r2SCAN+rVV10 run on (110)-oriented silicon with hydrogen surface termination outside the reaction site, band of the bend of SiH bonded to three Si (8 modes per cell) at the reacting site after the step SiHCl3(g) → SiCl3* + H* (at two bonded surface atoms (bare Si and bare Si)), 1.3 nm² cell (remark: the product may have lower forms) finished: lowest harmonic normal-mode frequency within the band = 609 1/cm, highest harmonic frequency in the band = 661 1/cm
r2SCAN+rVV10 run on (101) surface of α-cristobalite SiO2 with 4.9 Q³ silanols/nm², band of the torsion of OH bonded to Si (2 modes per cell) at the reacting site after the step O-SiH2I* + H2O → O-SiH2(OH)* + HI (earlier: SiH2I2 binds at O-H and loses I as HI), 1.6 nm² cell (remark: such values missed their lab check in r2SCAN+rVV10; the product may have lower forms; less sure, as it couples to atoms that were held) finished: lowest harmonic normal-mode frequency within the band = 601 1/cm, highest harmonic frequency in the band = 632 1/cm, harmonic IR band position for out-of-plane polarization = 601 1/cm, ω_harm (E ∥ surface) = 619 1/cm
r2SCAN+rVV10 run on bare m-HfO2(-111), band of the rock of CH3 bonded to Si (mixed with the antisymmetric Si-C stretch of CH3 bonded to Si; the 2nd highest in wavenumber of 3 such; 2 modes per cell) at the reacting site after the step SiMe3(NMe2) → SiMe3* + NMe2*, 1.3 nm² cell (remark: such values missed their lab check in r2SCAN+rVV10; the product may have lower forms) finished: lowest harmonic normal-mode frequency within the band = 750 1/cm, highest harmonic frequency in the band = 755 1/cm
r2SCAN+rVV10 run on β-Si3N4(0001) with 6.0 NH2/nm² and 6.0 NH/nm², band of the scissor of NH2 bonded to Si (6 modes per cell) at the reacting site before the step N-MoF5* + NH3 → N-MoF4(NH2)* + HF (earlier: MoF6 binds at N-H and loses F as HF; one surface proton had also moved), 1.5 nm² cell (remark: such values missed their lab check in r2SCAN+rVV10) finished: lowest harmonic normal-mode frequency within the band = 1535 1/cm, highest harmonic frequency in the band = 1558 1/cm, harmonic IR band position for out-of-plane polarization = 1555 1/cm, ω_harm (E ∥ surface) = 1541 1/cm
r2SCAN+rVV10 run on Ge(100)-(2×1) surface made up of H–Ge–Ge–OH dimers with all OH groups on one side of the row, band of the rock of CH3 bonded to N (the lower in wavenumber of 2 such; 3 modes per cell) at the reacting site after the step O-H* + Hf(NEtMe)4 → O-Hf(NEtMe)3* + HNEtMe, 1.3 nm² cell (remark: the product may have lower forms) finished: lowest harmonic normal-mode frequency within the band = 1107 1/cm, highest harmonic frequency in the band = 1128 1/cm
r2SCAN+rVV10 run on hydroxylated α-Al2O3(0001) surface with 15.3 bridging OH groups per nm², band of the symmetric C-H stretch of CH3 bonded to Si (3 modes per cell) at the reacting site after the step O-H* + SiMe3(NMe2) → O-SiMe3* + HNMe2, 1.4 nm² cell (remark: such values missed their lab check in r2SCAN+rVV10; the product may have lower forms) finished: lowest harmonic normal-mode frequency within the band = 2995 1/cm, highest harmonic frequency in the band = 3008 1/cm, harmonic IR band position for out-of-plane polarization = 3007 1/cm, ω_harm (E ∥ surface) = 2996 1/cm
r2SCAN+rVV10 run on NH2/H-terminated AlN(10-10) (one NH2 on each surface Al, one H on each surface N), band of the bend of NH bonded to three Al (the lower in wavenumber of 2 such; 2 modes per cell) at the reacting site before the step N-H* + HfCl4 → N-HfCl3* + HCl, 0.9 nm² cell finished: lowest harmonic normal-mode frequency within the band = 940 1/cm, highest harmonic frequency in the band = 963 1/cm